First-principles data

bare Ru(0001) surface, ordered monolayer of the phosphonic acid C4H11O3P (R-PO(OH)2 → RPO3* + H2, R = butyl), 3.97 molecules per nm², 1 per cell
functional: optB88-vdW on rev-vdW-DF2 geometries
remark: not checked against measurements; noisy by about 0.05 eV
work function of the bare surface: 5.32 eV

hydrogen-terminated silicon (111) with one Si-H bond per top-layer atom, etch step (*Si)GeH2(OH) → *Si(OH) + GeH2(g) (GeH2 leaving), 1.15 nm² cell
functional: HSE06-D3(BJ)//r²SCAN+rVV10
remark: its k-points omit Γ, so the gap may be too wide
calculated pre-reaction bandgap of the thin slab with surface states: 1.85 eV
E_HOMO − E_vac of the slab before reaction: -5.58 eV
lowest unoccupied level of the slab relative to the vacuum level before reaction: -3.73 eV
calculated thin-slab E_gap incl. surface states after reaction and desorption of any volatile product: 1.84 eV
top of the slab's occupied states relative to vacuum at the end of the step, with any evolved gas removed: -5.22 eV
lowest unoccupied energy level of the slab relative to vacuum after the reaction step and removal of any gaseous product: -3.38 eV

[CdF3(H2O)2]- (solvent: water), distorted trigonal bipyramidal, singlet
functional: B3LYP-D4/C-PCM with no outer waters
bond distance d(O–H) for the H with the most positive atomic charge: 0.971 Å
zero-point energy: 133.5 kJ/mol
ligancy of Cd: 5

α-MoO3(010) (initially bare) after replacement of 5.4 O/nm² with 2 F per O, 1.29 nm² cell
functional: HSE06//r²SCAN+rVV10
remark: a rebuilt layer, which a real surface needn't reach; the slab may be too thin
shift of the vacuum level from the unmodified surface, relative to the potential deep in the slab: 0.05 eV

non-crystalline In-Ga oxide of metal composition In:Ga = 3:1, O atom (bonded to 2 In and 1 Ga; 3.17 Å from the defect) at interstitial H (charge -1; as H on metal; nearest metals In at 1.9 Å, In at 2.0 Å, In at 3.2 Å, In at 3.4 Å and In at 3.5 Å)
functional: r2SCAN
remark: such values missed their lab check; a learned potential made the glass; usually not the lowest form at this charge
¹⁷O C_Q: 4.95 MHz
quadrupolar asymmetry: 0.82

wz-AlN with a cation-site Sc concentration of 12.5%, stress-free, one quasi-random Al42Sc6N48 cell
functional: HSE06
remark: this method missed its lab check
calculated band-gap energy (counting any defect levels): 5.41 eV

trigonal Al3Cu2 (P-3m1), native Al interstitial, in an open site, not as a dumbbell, lowest such form found
functional: PBEsol + dilute-defect thermodynamics with r²SCAN vibrations
remark: not checked against measurements
base-10 logarithm of the equilibrium number of defects per lattice site at 400 °C in the stoichiometric compound: -8.0
log₁₀ of the thermal-equilibrium defect concentration per lattice site at 400 °C for an 0.2 at.% Al excess: -7.9
log₁₀ of the thermal-equilibrium defect concentration per lattice site at 400 °C for an 0.2 at.% Cu excess: -8.0

methylated amorphous SiO2 as a model for SiOCH, with 2.8 Si–CH3 nm⁻² and 1.4 OH nm⁻², PCl3 adsorbed, 1.45 nm² cell
functional: transition-state theory on rev-vdW-DF2//r²SCAN+rVV10
remark: not checked against measurements; one patch of a glass that a learned potential made; the slab may have a lower form
Arrhenius E_des for intact molecular desorption at 250 °C: 0.36 eV
log10[k_des,mol (s⁻¹)] at 150 °C: 11.8
log10[k_des,mol (s⁻¹)] at 250 °C: 12.6